First-principles data

1. symmetric tilt boundary on the (20-25) plane of hcp ruthenium, rotation axis [1-210]: r²SCAN minimum Ru-Ru distance 2.51 Å